First-principles data

Crystal; Theory; Remark; n-type Schottky barrier [eV]; p-type Schottky barrier [eV]
fcc Al (110) on an orthorhombic Bi2O2S (021) substrate; r²SCAN+rVV10 with HSE06 band edges; this method failed a lab check: a barrier's change between two metals on one substrate; -0.612; 1.95
hexagonal C (0001) on a monoclinic As2S3 (010) substrate; r²SCAN+rVV10 with HSE06 band edges; this method failed a lab check: a barrier's change between two metals on one substrate; 0.999; 1.71